Calculated properties

We ran PBEsol on monoclinic NaAlS2 (space group C2, monoclinic) and found that its lowest zone-center optical phonon frequency (negative if imaginary) is 66.78 cm^-1, its average ε_∞ is 2.688 and its long-wavelength index of refraction (isotropic average) is 1.639. We ran PET-OMAD-S (machine-learned potential) on tetragonal PtAu4 (space group I4/m, tetragonal) (-0.75% biaxial strain in the (100) plane) and found that its lowest zone-center optical phonon frequency (negative if imaginary) is 82.78 cm^-1. We ran HISS on tetragonal La2AsS (space group P4/mmm, tetragonal) and found that its lowest zone-center optical phonon frequency (negative if imaginary) is 87.06 cm^-1. When monoclinic Be2Si2PSb3 (space group C2, monoclinic) is calculated with r²SCAN, the lowest zone-center optical phonon frequency (negative if imaginary) is 96.49 cm^-1. We ran r²SCAN on monoclinic Sc2NbVO7 (space group Cm, monoclinic) and found that its lowest zone-center optical phonon frequency (negative if imaginary) is 89.78 cm^-1. We ran LDA on rhombohedral Li3SbS3Te (space group R3m, rhombohedral) and found that its lowest zone-center optical phonon frequency (negative if imaginary) is 51.17 cm^-1. We ran PET-OMat-S (machine-learned potential) on tetragonal SrMnIrP2 (space group I-4m2, tetragonal) and found that its lowest zone-center optical phonon frequency (negative if imaginary) is 91.65 cm^-1. When BaFI (space group P-6m2) is calculated with r²SCAN, the lowest zone-center optical phonon frequency (negative if imaginary) is 73.70 cm^-1, the average lattice thermal conductivity at 300 K is 2.812 W/mK, the lattice thermal conductivity perpendicular to the c axis at 300 K is 3.150 W/mK, the lattice thermal conductivity parallel to c (300 K) is 2.137 W/mK and the orientation-averaged phonon thermal conductivity at 300 K for isotopically pure material is 2.819 W/mK. We ran PBEsol on tetragonal Nb4Ir4Ga2BiSb (space group I-4, tetragonal) and found that its lowest zone-center optical phonon frequency (negative if imaginary) is 89.03 cm^-1. When AgAl4 (space group R-3m) (-2% uniaxial strain along [11-20]) is calculated with HSE06, the lowest zone-center optical phonon frequency (negative if imaginary) is 70.17 cm^-1. When monoclinic Ba4ZnCuO6 (space group C2/m, monoclinic) is calculated with SevenNet-l3i5 (machine-learned potential), the lowest zone-center optical phonon frequency (negative if imaginary) is 74.64 cm^-1. When trigonal IrAg2CuAl4 (space group P3m1, trigonal) (+1.6% uniaxial strain along [11-20]) is calculated with r²SCAN, the lowest zone-center optical phonon frequency (negative if imaginary) is 39.91 cm^-1. When orthorhombic TaVIr2O8 (space group Immm, orthorhombic) is calculated with SevenNet-0 (machine-learned potential), the lowest zone-center optical phonon frequency (negative if imaginary) is 60.70 cm^-1. We ran PBEsol on rock-salt CsF (+0.8% uniaxial strain along [001]) and found that its lowest zone-center optical phonon frequency (negative if imaginary) is 107.8 cm^-1. We ran PBEsol on trigonal In2Al2PAs3 (space group P3m1, trigonal) and found that its lowest zone-center optical phonon frequency (negative if imaginary) is 39.77 cm^-1. We ran PET-OMat-S (machine-learned potential) on Mn2GaGe (space group Fm-3m) and found that its lowest zone-center optical phonon frequency (negative if imaginary) is 144.3 cm^-1. When La3Hg2 (space group I4/mmm) is calculated with HSEsol, the lowest zone-center optical phonon frequency (negative if imaginary) is 33.30 cm^-1. We ran PBEsol on tetragonal Si2C3 (space group I-4m2, tetragonal) and found that its lowest zone-center optical phonon frequency (negative if imaginary) is 222.3 cm^-1, its average lattice thermal conductivity at 300 K is 71.86 W/mK, its lattice thermal conductivity perpendicular to the c axis at 300 K is 77.66 W/mK and its orientation-averaged phonon thermal conductivity at 300 K for isotopically pure material is 76.18 W/mK. When Sn4Ge7Si (space group P3m1) (-1% biaxial strain in the (0001) plane) is calculated with r²SCAN, the lowest zone-center optical phonon frequency (negative if imaginary) is 28.45 cm^-1. We ran MACE-MPA-0 (machine-learned potential) on orthorhombic In2Ga3Sb2As3 (space group Imm2, orthorhombic) and found that its lowest zone-center optical phonon frequency (negative if imaginary) is 41.37 cm^-1. We ran PBEsol on tetragonal Ga2Al3Sb5 (space group I-4m2, tetragonal) and found that its lowest zone-center optical phonon frequency (negative if imaginary) is 44.17 cm^-1, its average lattice thermal conductivity at 300 K is 29.13 W/mK, its lattice thermal conductivity perpendicular to the c axis at 300 K is 32.44 W/mK and its orientation-averaged phonon thermal conductivity at 300 K for isotopically pure material is 29.66 W/mK. We ran PET-OMat-S (machine-learned potential) on monoclinic NaSbS2 (space group Pm, monoclinic) and found that its lowest zone-center optical phonon frequency (negative if imaginary) is 83.10 cm^-1. When AlScIn2N4 (space group P2/m) is calculated with PET-OMAD-S (machine-learned potential), the lowest zone-center optical phonon frequency (negative if imaginary) is 122.4 cm^-1, the average lattice thermal conductivity at 300 K is 4.943 W/mK and the orientation-averaged phonon thermal conductivity at 300 K for isotopically pure material is 4.945 W/mK. We ran PBEsol on half-Heusler ZrNiGe (space group F-43m) (+1.5% biaxial strain in the (001) plane) and found that its lowest zone-center optical phonon frequency (negative if imaginary) is 203.6 cm^-1, its average lattice thermal conductivity at 300 K is 17.64 W/mK, its lattice thermal conductivity perpendicular to the c axis at 300 K is 17.31 W/mK, its lattice thermal conductivity parallel to c (300 K) is 18.30 W/mK and its orientation-averaged phonon thermal conductivity at 300 K for isotopically pure material is 20.30 W/mK.